Computed values

| Compound | Symmetry | Method | Remark | Highest-frequency Γ mode without LO–TO splitting [1/cm] |
|---|---|---|---|---|
| ordered Mg0.25Zn0.75S | #38 | r2SCAN | without LO-TO splitting | 375 |